Computed values

Crystal  Space group  System  Method  Remark  E_f [eV]
VW₂CN₂  P6̄m2  neutral vanadium vacancy, 24-atom cell, from the pure elements  r2SCAN  -  2.68
Rb₂CaZn₂S₄  C2/m  neutral S vacancy (3-fold site), 36-atom cell, from the pure elements  PET-OMat-S (machine-learned potential)  -  3.08
Tl2PtCl5Br  I4mm  neutral Pt vacancy, 36-atom cell, from the pure elements  SevenNet-l3i5 (machine-learned potential)  -  2.75
PtRh₂S₄  I4₁/amd  neutral Pt antisite on the Rh site, 28-atom cell, from the pure elements  HSE06  doubtful: it includes the strain energy of another functional's geometry  0.40
SnSi3  P-4m2  neutral Si vacancy (site 3 of 5), 24-atom cell, Sn-rich  PET-OMat-S (machine-learned potential)  -  2.17
Nb4InSiC2  P-6m2  neutral Nb-on-In antisite, 32-atom cell, from the pure elements  mBEEF  doubtful: it includes the strain energy of another functional's geometry  0.79
silver antimonate (AgSbO₃)  C2/m  neutral Ag antisite on the Sb site, 30-atom cell, from the pure elements  LDA  doubtful: it includes the strain energy of another functional's geometry  5.15
Hf₂GaAl₃  R3̄m  neutral Hf antisite on the Ga site, 24-atom cell, from the pure elements  PET-OMat-S (machine-learned potential)  -  1.40
HfNi₄P₂  P4₂/mnm  neutral P antisite on the Ni site, 28-atom cell, from the pure elements  TM  doubtful: it includes the strain energy of another functional's geometry  1.41
Ga₃Al₅P₄As₄  R3m  neutral As antisite on the Ga site (next to 1 As and 3 P), 48-atom cell, from the pure elements  r2SCAN  -  2.56
In₅Al₃Sb₈  Pm  neutral Sb vacancy (site 8 of 8), 32-atom cell, from the pure elements  PBEsol  -  2.13
Zr₃Ti₃GeSi₂  P31m  neutral Zr vacancy, 27-atom cell, from the pure elements  SCAN  doubtful: it includes the strain energy of another functional's geometry  4.64
Hf₃FeCo₂  P3̄m1  neutral Fe vacancy, 36-atom cell, from the pure elements  PBEsol  -  1.12
CaLaAgSe₃  P2₁/m  neutral Ca vacancy, 24-atom cell, from the pure elements  SCAN+rVV10  doubtful: it includes the strain energy of another functional's geometry  6.07
Sr₅SSe₄  I4/mmm  neutral Se vacancy (site 1 of 2), 30-atom cell, from the pure elements  HSE06  doubtful: it includes the strain energy of another functional's geometry  4.92
Ba2OFAt  C2/m  neutral Ba vacancy (5-fold site), 30-atom cell, from the pure elements  HSE06  doubtful: it includes the strain energy of another functional's geometry  8.24
Sr2Rh4InAs3  P-4m2  neutral Rh vacancy (site 2 of 3), 30-atom cell, from the pure elements  PBEsol  -  1.35
YPo  Fm3̄m  neutral Y vacancy, 32-atom cell, Y-rich  PBEsol  -  -0.20
La₈As₃P₃N  R3̄m  neutral As vacancy, 30-atom cell, from the pure elements  PET-MAD-S 1.6 (machine-learned potential)  doubtful: this method may have relaxed the cell to another structure than the given one  4.27
KNaAu₂Se₂  Amm2  neutral Au antisite on the K site, 24-atom cell, from the pure elements  mBEEF  doubtful: it includes the strain energy of another functional's geometry  2.23
Au₄In₄Sn₃Sb  P1  neutral In vacancy (next to 4 Au, 3 In and 3 Sn), 36-atom cell, from the pure elements  SevenNet-0 (machine-learned potential)  -  0.36
CsHPtF₆  C2  neutral F interstitial, 36-atom cell, from the pure elements  PBEsol  -  -0.99
Bi2O2BrI  -  neutral I-on-Br antisite in a sheet, 24-atom cell, from the pure elements  HSE06  doubtful: it includes the strain energy of another functional's geometry  0.44
RaPtBiO₆  P312  neutral Pt interstitial, 27-atom cell, from the pure elements  r2SCAN  -  2.49
Zr₄CoNi  I422  neutral Ni vacancy, 24-atom cell, from the pure elements  SevenNet-0 (machine-learned potential)  -  1.62
W₃Mo₂GeSi₉  Fmm2  neutral Mo vacancy, 45-atom cell, from the pure elements  r2SCAN+rVV10  -  3.83
Rb₅H₃Cl₂  C2/m  neutral Cl vacancy, 30-atom cell, from the pure elements  LDA  doubtful: it includes the strain energy of another functional's geometry  4.73
Mg₃Zn₈Al  Cm  neutral Al antisite on the Mg site (next to 1 Al, 3 Mg and 12 Zn), 36-atom cell, from the pure elements  HSE06  doubtful: it includes the strain energy of another functional's geometry  0.66
Mg₅LaAg₄  P4/mmm  neutral Ag interstitial, 40-atom cell, from the pure elements  rev-vdW-DF2  doubtful: it includes the strain energy of another functional's geometry  1.13
Ni₈Ge  I4/mmm  neutral H at an interstitial site, 27-atom cell, Ge-rich  r2SCAN  -  0.06
NbSi₄C₅  P3m1  neutral Si vacancy (site 4 of 4), 70-atom cell, from the pure elements  HSE06  doubtful: it includes the strain energy of another functional's geometry  8.54
Hg7SeTe6  Cm  neutral Hg-on-Te antisite (site 4 of 6), 42-atom cell, from the pure elements  r2SCAN  doubtful  1.70